Calculated properties

Compound, Symmetry, Theory, Bulk modulus [GPa]
Ni3Ir4, I4/mmm, MACE-MPA-0 (machine-learned potential), 310